FeCuO3 (R-3), (0001) surface, 18.2 Å film / LDA+U (remark: not the ground state) / largest local magnetic moment (spin contribution) 3.507 μ_B
HfVSnS6 (Cm, no. 8) / r²SCAN+rVV10 / largest local magnetic moment (spin contribution) 1.113 μ_B
3R delafossite YCuO2, Ge substitutional on Cu, 1/7 substitution / DFT-HSE06 (remark: doubtful: the result may have an error that comes from the set-up or the analysis) / largest local magnetic moment (spin contribution) 0.089 μ_B
USbSe (P4/nmm, no. 129), (100) face, 4.1 Å thick layer / DFT-PBEsol (remark: doubtful: differences from other cells or methods may come from unequal k-meshes, smearings or other settings) / largest local magnetic moment (spin contribution) 2.289 μ_B